DFT results

## HfNbTi2O8 [Cmm2], -1% uniaxial strain along [100]
MACE-MPA-0 (machine-learned potential) results
strain energy: 1.088 meV/atom
applied uniaxial stress (σ > 0 for tension): -2.993 GPa

## YGa2Al3N6 [P3m1], +1% biaxial strain in the (11-20) plane
DFT-PBE results
strain energy: 2.427 meV/atom
half-trace of the in-plane stress tensor (compression negative): 3.294 GPa

## YLuAl2O6 [P-3m1], +1.6% biaxial strain in the (0001) plane
MACE-MPA-0+D3(BJ) (machine-learned potential) results
strain energy: 3.789 meV/atom
half-trace of the in-plane stress tensor (compression negative): 3.252 GPa

## As2O5 [Fdd2], -1.2% biaxial strain in the (100) plane
MACE-MPA-0 (machine-learned potential) results
strain energy: 0.584 meV/atom
half-trace of the in-plane stress tensor (compression negative): -0.474 GPa

## Si5GeP8 [Pm], +1.5% biaxial strain in the (010) plane
SevenNet-0 (machine-learned potential) results
strain energy: 2.776 meV/atom
half-trace of the in-plane stress tensor (compression negative): 1.330 GPa

## WMo [Cmmm], -1.5% biaxial strain in the (010) plane
PET-OMAD-S (machine-learned potential) results
strain energy: 9.448 meV/atom
half-trace of the in-plane stress tensor (compression negative): -6.732 GPa

## SiGe5N8 [Pm], +1.5% uniaxial strain along [001]
DFT-PBEsol results
strain energy: 1.839 meV/atom
applied uniaxial stress (σ > 0 for tension): 3.414 GPa

## CuPt-ordered InGaSb2, -1.2% uniaxial strain along [0001]
SevenNet-0 (machine-learned potential) results
strain energy: 0.586 meV/atom
applied uniaxial stress (σ > 0 for tension): -0.478 GPa

## altaite (PbTe), +1% biaxial strain in the (001) plane
GFN1-xTB (tight binding) results
strain energy: 5.646 meV/atom
half-trace of the in-plane stress tensor (compression negative): 2.892 GPa

## KNbO2S [P4mm], +4.5% biaxial strain in the (001) plane
MACE-MPA-0 (machine-learned potential) results
strain energy: 43.88 meV/atom
half-trace of the in-plane stress tensor (compression negative): 7.845 GPa

## zinc blende ZnTe, -1.2% biaxial strain in the (001) plane
revPBE+D3(BJ) results
strain energy: 1.790 meV/atom
half-trace of the in-plane stress tensor (compression negative): -0.770 GPa

## Ga5PAs4 [R3m], +1% biaxial strain in the (0001) plane
SevenNet-l3i5 (machine-learned potential) results
strain energy: 1.852 meV/atom
half-trace of the in-plane stress tensor (compression negative): 1.271 GPa

## SnSi2Ge3 [Imm2], +2.4% biaxial strain in the (001) plane, other dimensions held
MACE-MPA-0 (machine-learned potential) results
strain energy: 11.07 meV/atom
half-trace of the in-plane stress tensor (compression negative): 2.880 GPa

## InAlO3 [C2/m], +4.5% uniaxial strain along [001], other dimensions held
DFT-PBEsol results
strain energy: 19.64 meV/atom
applied uniaxial stress (σ > 0 for tension): 11.94 GPa

## fcc Ti, -3% biaxial strain in the (110) plane
PET-OMat-S (machine-learned potential) results
strain energy: 16.88 meV/atom
half-trace of the in-plane stress tensor (compression negative): -5.478 GPa

## MgZnCu [Imma], +1.2% uniaxial strain along [100]
SevenNet-l3i5 (machine-learned potential) results
strain energy: 0.508 meV/atom
applied uniaxial stress (σ > 0 for tension): 0.873 GPa

## YScTa2O8 [C2], +0.5% biaxial strain in the (001) plane
DFT-PBE results
strain energy: 0.289 meV/atom
half-trace of the in-plane stress tensor (compression negative): 1.094 GPa

## orthorhombic tridymite (SiO2) [C2221], +2% uniaxial strain along [010]
PET-OMat-S (machine-learned potential) results
strain energy: 1.286 meV/atom
applied uniaxial stress (σ > 0 for tension): 1.284 GPa

## Y3InC [Pm-3m], +2.4% biaxial strain in the (110) plane
optB88-vdW results
strain energy: 14.70 meV/atom
half-trace of the in-plane stress tensor (compression negative): 4.058 GPa

## ScGaAl2N4 [P4mm], -3% uniaxial strain along [100]
DFT-PBEsol results
strain energy: 12.29 meV/atom
applied uniaxial stress (σ > 0 for tension): -14.19 GPa

## Cs2LiInCl6 [P4/mmm], +2.4% uniaxial strain along [110]
PET-MAD-S 1.6+D3(BJ) (machine-learned potential) results
strain energy: 2.045 meV/atom
applied uniaxial stress (σ > 0 for tension): 0.968 GPa

## AgCuBr2 [P3m1], +1.5% biaxial strain in the (0001) plane, other dimensions held
GFN1-xTB (tight binding) results
strain energy: 3.221 meV/atom
half-trace of the in-plane stress tensor (compression negative): 1.206 GPa

## Ga3Al2PAs4 [R3m], -1% uniaxial strain along [0001]
MACE-MPA-0+D3(BJ) (machine-learned potential) results
strain energy: 0.872 meV/atom
applied uniaxial stress (σ > 0 for tension): -1.254 GPa

## InGaN2 [P3m1], -1% uniaxial strain along [11-20]
DFT-PBEsol results
strain energy: 0.855 meV/atom
applied uniaxial stress (σ > 0 for tension): -1.981 GPa